According to PBEsol on r2SCAN geometries, a recoiling C atom in SiC [F-43m] (bonded to 4 Si, 184-atom cell at 0 K, kicked along [-0.2 -1 -0.57], 29° from pointing at a bonded neighbour, on a line that passes 0.9 Å from the Si atom 1.6 Å ahead, one trajectory after a recoil of 35.7 eV) (remark: not checked against measurements) has an E_stored (relaxed defect configuration) of 5.76 eV.